Simulation summary

Calculations on ScAl<sub>3</sub> in No. 221 (L1₂, sheared along [110] on (001), normal and other shear stresses relaxed) with r2SCAN yield a volumetric strain at a shear strain of 1.4% of 0.0 %, a volumetric strain at a shear strain of 3.5% of 0.1 %, a volumetric strain at a shear strain of 7% of 0.5 %, a volumetric strain at a shear strain of 10.5% of 1.2 %, a volumetric strain at a shear strain of 14% of 2.1 % and a volumetric strain at a shear strain of 17.5% of 3.3 %.